Simulation summary

At the hybrid DFT (HSE06) level, monoclinic LiC$_{2}$S$_{2}$ (C2/m) (remark: doubtful: two programs disagree under PBEsol) shows a lattice parameter β (conventional cell) of 101.7 °. At the DFT (r2SCAN) level, monoclinic strontium tetrasulfide (P2/m) (remark: doubtful) shows a lattice parameter β (conventional cell) of 100.2 °. At the DFT (r2SCAN) level, monoclinic CuCoS$_{2}$ (P2$_{1}$/m) (remark: doubtful) shows a lattice parameter β (conventional cell) of 106.5 °.